Ca3 Se1 Te2 (Immm), n-type conduction | HSE06+SOC | Seebeck coefficient α for a doping density of 1e+18/cm³ at 600 K -572 uV/K | Seebeck coefficient α for a doping density of 1e+19/cm³ at 600 K -374 uV/K | Seebeck coefficient α for a doping density of 1e+20/cm³ at 600 K -186 uV/K | Seebeck coefficient α for a doping density of 1e+21/cm³ at 600 K -54 uV/K
RbBa4Sb3O (I4/mcm), holes | r²SCAN+SOC (remark: The undoped crystal's own electrons and holes change the coefficient by 10 μV/K or more up to 10¹⁸ per cm³ at 900 K, and the second set's often at heavier doping and lower temperature too. Those values hang on the gap, and on giving electrons and holes the same relaxation time. r2SCAN usually makes a gap too narrow. HSE06 gives these bands a gap of 1.51 eV) | Seebeck coefficient α for a doping density of 1e+18/cm³ at 600 K 669 uV/K | Seebeck coefficient α for a doping density of 1e+19/cm³ at 600 K 471 uV/K | Seebeck coefficient α for a doping density of 1e+20/cm³ at 600 K 276 uV/K | Seebeck coefficient α for a doping density of 1e+21/cm³ at 600 K 97 uV/K
KSr(CO3)F (P-6m2), electrons | HSE06+SOC | Seebeck coefficient α for a doping density of 1e+18/cm³ at 600 K -520 uV/K | Seebeck coefficient α for a doping density of 1e+19/cm³ at 600 K -324 uV/K | Seebeck coefficient α for a doping density of 1e+20/cm³ at 600 K -143 uV/K
SrPS4 (P-1), holes | r²SCAN+SOC | Seebeck coefficient α for a doping density of 1e+18/cm³ at 600 K 610 uV/K | Seebeck coefficient α for a doping density of 1e+19/cm³ at 600 K 412 uV/K | Seebeck coefficient α for a doping density of 1e+20/cm³ at 600 K 225 uV/K | Seebeck coefficient α for a doping density of 1e+21/cm³ at 600 K 76 uV/K
hexagonal perovskite Ba<sub>5</sub>Ta<sub>4</sub>O<sub>15</sub>, mobile holes (h⁺) | r²SCAN+SOC | Seebeck coefficient α for a doping density of 1e+18/cm³ at 600 K 772 uV/K | Seebeck coefficient α for a doping density of 1e+19/cm³ at 600 K 573 uV/K | Seebeck coefficient α for a doping density of 1e+20/cm³ at 600 K 377 uV/K | Seebeck coefficient α for a doping density of 1e+21/cm³ at 600 K 192 uV/K
S2 Se1 Y2 (Immm), mobile holes (h⁺) | r²SCAN+SOC | Seebeck coefficient α for a doping density of 1e+18/cm³ at 600 K 665 uV/K | Seebeck coefficient α for a doping density of 1e+19/cm³ at 600 K 467 uV/K | Seebeck coefficient α for a doping density of 1e+20/cm³ at 600 K 275 uV/K | Seebeck coefficient α for a doping density of 1e+21/cm³ at 600 K 119 uV/K
Mg1 P2 (Cmce), n-type conduction | HSE06+SOC | Seebeck coefficient α for a doping density of 1e+18/cm³ at 600 K -397 uV/K | Seebeck coefficient α for a doping density of 1e+19/cm³ at 600 K -214 uV/K | Seebeck coefficient α for a doping density of 1e+20/cm³ at 600 K -112 uV/K
Ca1 Ge1 Zn1 (P6<sub>3</sub>/mmc), mobile holes (h⁺) | HSE06+SOC | Seebeck coefficient α for a doping density of 1e+18/cm³ at 600 K -32 uV/K | Seebeck coefficient α for a doping density of 1e+19/cm³ at 600 K -26 uV/K | Seebeck coefficient α for a doping density of 1e+20/cm³ at 600 K 27 uV/K
Zn2Ti3O8 (P4332), holes | r²SCAN+SOC | Seebeck coefficient α for a doping density of 1e+18/cm³ at 600 K 785 uV/K | Seebeck coefficient α for a doping density of 1e+19/cm³ at 600 K 587 uV/K | Seebeck coefficient α for a doping density of 1e+20/cm³ at 600 K 389 uV/K | Seebeck coefficient α for a doping density of 1e+21/cm³ at 600 K 193 uV/K
Ca3TeSe2 (P-3m1), holes | r²SCAN+SOC | Seebeck coefficient α for a doping density of 1e+18/cm³ at 600 K 521 uV/K | Seebeck coefficient α for a doping density of 1e+19/cm³ at 600 K 325 uV/K | Seebeck coefficient α for a doping density of 1e+20/cm³ at 600 K 149 uV/K | Seebeck coefficient α for a doping density of 1e+21/cm³ at 600 K 53 uV/K
Al4 O7 Sr1 (Pmn2<sub>1</sub>), n-type conduction | r²SCAN+SOC | Seebeck coefficient α for a doping density of 1e+18/cm³ at 600 K -476 uV/K | Seebeck coefficient α for a doping density of 1e+19/cm³ at 600 K -281 uV/K | Seebeck coefficient α for a doping density of 1e+20/cm³ at 600 K -112 uV/K
Al2 F2 O8 P2 Sr1 (P2<sub>1</sub>2<sub>1</sub>2<sub>1</sub>), mobile holes (h⁺) | r²SCAN+SOC (remark: The holes are so heavy that they may hop rather than move in bands, which the calculation assumes) | Seebeck coefficient α for a doping density of 1e+18/cm³ at 600 K 809 uV/K | Seebeck coefficient α for a doping density of 1e+19/cm³ at 600 K 611 uV/K | Seebeck coefficient α for a doping density of 1e+20/cm³ at 600 K 413 uV/K | Seebeck coefficient α for a doping density of 1e+21/cm³ at 600 K 216 uV/K